According to Boltzmann equation in r2SCAN+U, double perovskite NiMnSc₂O₆ has a share of the lattice thermal conductivity that is tunnelling between modes in r2SCAN+U at 300 K of 15.01 % and a mean width of the phonons, as a share of their frequency, in r2SCAN+U at 300 K of 2.5 %.